r2SCAN+SOC predicts that LN (space group C2/c, monoclinic) has a valence spin splitting of 0.00 meV, a valence spin splitting coefficient α of 0.00 eV Å, a conduction spin splitting of 0.00 meV and a conduction spin splitting coefficient α of 0.00 eV Å.